| crystal | symmetry | method | remark | ΔHf [eV/atom] |
|---|---|---|---|---|
| MgZnSSe | Cc, no. 9 | r²SCAN+D3(BJ)-ATM | doubtful: it includes the strain energy of another functional's geometry | -1.24 |
| Pb3Hg2Se5 | R3m, no. 160 | GGA-PBEsol | - | -0.24 |
| InAl2GaAsBi3 | Pm | PET-MAD-S 1.6 (machine-learned potential) | - | -0.11 |
| Sr2SeH2 | I4/mmm, no. 139 | GGA-PBEsol | - | -1.16 |
| Cs4Pt2S2TeSe | Cm | HSE | - | -1.01 |
| Zn2HgO3 | R-3m, no. 166 | HSE | - | -1.00 |
| MgSn2 | C2/c | r²SCAN | - | 0.04 |
| Hf3RuCd2 | P4/mmm, no. 123 | r²SCAN | - | -0.24 |